{"formula": "the gas-phase reaction [InMe2Cl]2 → 2 InMe2Cl", "xc": "ωB97M-V//PBE0-D3(BJ)", "Gibbs energy of reaction at 500 K and 1 bar [kJ/mol]": 44, "Gibbs energy of reaction at 700 K and 1 bar [kJ/mol]": 6}
{"formula": "gas-phase reaction CuCp(NH3) → CuCp + NH3", "xc": "ωB97M-V//PBE0-D3(BJ)", "remark": "this method missed its lab check", "Gibbs energy of reaction at 500 K and 1 bar [kJ/mol]": 74, "Gibbs energy of reaction at 700 K and 1 bar [kJ/mol]": 47}